{"compound": "cubic BAs", "space_group": "F-43m", "system": "Si on B's site next to a vacancy of B, charge -2, atom: As with 2 B at 2.08 Å and 1 Si at 2.26 Å, 1.8 Å from the defect", "method": "HSE06 ΔSCF on r2SCAN geometries", "remark": "such values missed their lab check; one k-point can split like atoms by about 0.3 eV", "As 3d core-level shift (CLS) referenced to the ideal bulk crystal [eV]": -1.80}
{"compound": "amorphous oxide with a metal composition of In:Ga:Zn = 5:1:3", "system": "O atom (bonded to 2 In and 1 Zn; 2.89 Å from the defect) at an O vacancy with one H 2.5 Å away (charge -1; as H on metal; the missing O was bonded to 3 In and 1 Zn; the metals nearest to the vacant site are In at 1.6 Å, In at 1.8 Å, Zn at 2.7 Å, In at 2.7 Å and In at 3.3 Å)", "method": "r2SCAN", "remark": "such values missed their lab check; a learned potential made the glass; metals trap two of the electrons, and in HSE06 such forms are almost never as stable as charge +1", "¹⁷O quadrupole coupling constant (C_Q) [MHz]": 5.31, "asymmetry parameter of the nuclear quadrupole interaction": 0.81}
{"compound": "clean Si(001)-(2×1) with a top layer of As", "system": "neutral Bi atom on Si's site, 2.36 nm² surface cell", "method": "rev-vdW-DF2//r2SCAN+rVV10", "remark": "r2SCAN+rVV10 missed its lab check", "second-layer (first subsurface layer) segregation energy, referenced to the ninth layer, negative if favourable [eV]": -0.78, "segregation energy to the 3rd atomic layer from the 9th, between the dimer rows (negative = energetically favored) [eV]": -0.31, "segregation energy from the ninth to the fourth atomic layer (between the dimer rows), negative if favourable [eV]": -0.24, "segregation energy from the ninth to the fourth atomic layer (under a dimer row), negative if favourable [eV]": 0.25, "sixth-layer segregation energy, referenced to the ninth layer, negative if favourable [eV]": -0.01}
{"compound": "titanium monosilicide (TiSi)", "space_group": "Pnma", "system": "decohesion between adjacent (100) planes, FeB prototype, lattice setting b < c < a, cleavage between planes spaced 0.96 Å, both surfaces ending in Ti", "method": "r2SCAN+rVV10 on r2SCAN geometries", "remark": "not checked against measurements; r2SCAN probably overstates the clean faces' magnetism", "relaxed cleavage energy (sum over both faces, 1×1 cell) [J/m²]": 5.42, "rigid W_sep (both faces together, unrelaxed) [J/m²]": 5.89, "ideal cleavage strength (rigid separation, estimated at the opening where the r2SCAN stress peaks) [GPa]": 32.2}
{"compound": "gallium nitride (GaN)", "system": "substitutional Ag on the Ga site (Ag_Ga), +1 charge state, S = 3/2, near-C3v symmetry", "method": "PBEsol on HSE06 geometries", "N↑ − N↓ summed over all Ag atoms [electrons]": 0.55, "N↑ − N↓ summed over all Ga atoms [electrons]": 0.06, "N↑ − N↓ summed over all N atoms [electrons]": 2.39}
{"compound": "bare, unpassivated (111) Cu2O", "system": "O atom (bonded to H and C; donating an H bond to O) of intact adsorbed hexafluoroacetylacetone (enol), surface concentration Γ = 0.81 nm⁻²", "method": "HSE06 ΔSCF on r2SCAN+rVV10 geometries", "remark": "its lab check passed, but had no case like this; another termination may be more stable; the surface is metastable, as it has a lower form; includes a rearrangement of the slab; at best metastable, as a reacted form is lower", "O 1s core-level binding energy (CLBE, from the surface's pre-adsorption vacuum level, aligned to one measured peak) [eV]": 537.66, "O 1s BE shift from the substrate signal [eV]": 1.99}
{"compound": "amorphous SiO2 with 1.4 free OH per nm²", "system": "etch step (*O)3Si(OH) + H2O(g) → (*O)2Si(OH)2 + *OH (H2O breaking the Si-O back bond, with a neighbouring group of the surface as the proton's relay), at the Si that starts bonded to O at 1.62, O at 1.63, O at 1.65 and O at 1.66 Å, whose 1.63 Å bond breaks, 1.45 nm² cell", "method": "r2SCAN+rVV10", "remark": "one patch of a glass that a learned potential made; one site of one small amorphous model; other bonds change too; the surface is metastable, as it has a lower form", "Si–O distance of the newly created bond at the product geometry [Å]": 1.60, "shorter of the two new O-H bond lengths in the product [Å]": 0.96, "interatomic distance of the longer newly formed O-H bond in the product [Å]": 0.96}
{"compound": "gaseous GeCl3(NSi2H6)", "system": "name: trichloro(disilylamino)germane", "method": "G0W0@ωB97X-D3(BJ)//ωB97X-D3(BJ)", "vertical ionization energy from occupied level 7 (counted from the HOMO, degenerate levels as one) [eV]": 12.7, "vertical ionization energy from occupied level 8 (counted from the HOMO, degenerate levels as one) [eV]": 13.0, "vertical ionization energy from occupied level 9 (counted from the HOMO, degenerate levels as one) [eV]": 13.6, "vertical ionization energy from occupied level 10 (counted from the HOMO, degenerate levels as one) [eV]": 13.7, "vertical ionization energy from occupied level 11 (counted from the HOMO, degenerate levels as one) [eV]": 14.8, "vertical ionization energy from occupied level 12 (counted from the HOMO, degenerate levels as one) [eV]": 15.0}